Task: estimate the HSE06 result for an O vacancy near where Al2O3 meets the cation-terminated (001) face of In0.5Ga0.5As (4.5 Å into the amorphous Al2O3 from interface 2, the lower cation-terminated (001) face of In0.5Ga0.5As against Al2O3, at a site bonded to 3 Al) (remark: one site in one model; one charge is only metastable; a lower structure may be missing; this method missed its lab check; includes rebonding).
Answer: vertical charge transition level above the In0.5Ga0.5As VBM (charge +1 → +2) 0.05 eV, relaxation energy after the vertical transition from charge +1 to +2 1.95 eV and ΔQ = (Σ m_i ΔR_i²)^½ between charge states +2 and +1 5.6 amu^½ Å